Calculated properties

Sc₂CoSrS₆ (Cm) by r²SCAN => formation enthalpy -1.69 eV per atom
InAuMgS₂ (P2₁/m) by r2SCAN+rVV10 => formation enthalpy -0.93 eV per atom
Ni2Sc2Te5 (C2/m) by r2SCAN+rVV10 => formation enthalpy -0.75 eV per atom
CaCu (P63/mmc), no spin by r²SCAN => formation enthalpy -0.10 eV per atom